DFT results

Q: What does r2SCAN meta-GGA give for neutral Y on the In site in Y$_3$InN$_2$ (P6$_3$/mmc) (36-atom cell)?
A: The density of electronic states g(E) within roughly 0.4 eV on either side of the Fermi level is 0.459 states/eV per atom.

Q: What does r2SCAN meta-GGA give for WSi (P4/nmm)?
A: The unit cell dimension a is 3.167 Å, the lattice parameter c is 5.578 Å, the D$_{calc}$ is 12.58 g cm⁻³, the mean nearest-neighbor separation is 2.567 Å and the smallest interatomic separation is 2.567 Å.

Q: What does DFT (PBEsol) give for LaRhSiN(100) surface (P4/nmm) (5.9 Å film)?
A: The calculated band-gap energy is 0.00 eV.

Q: What does HISS give for Cd$_4$AsSe$_2$I(100) surface (I$\bar{4}$2m) (15.6 Å film)?
A: The calculated band-gap energy is 1.94 eV.

Task: estimate the r2SCAN+D3(BJ)-ATM result for TaVWSi$_6$(010) surface (Fmm2) (7.9 Å film).
Answer: vacuum work function 4.33 eV

Q: What does r2SCAN meta-GGA give for ordered Sc$_3$Sn$_{0.5}$Ge$_{0.5}$S$_2$ (C2/m)?
A: The cell volume per atom is 19.5 Å^3/atom.

Task: estimate the DFT (PBEsol) result for Bi substituting for Ti in TiRh3 (Pm-3m) (1 in 8) (remark: doubtful).
Answer: substitution energy 2.74 eV

Task: estimate the DFT (PBEsol) result for Ba$_2$HfOS$_3$(010) surface (Immm) (7.5 Å film).
Answer: ionization potential (IP) 3.94 eV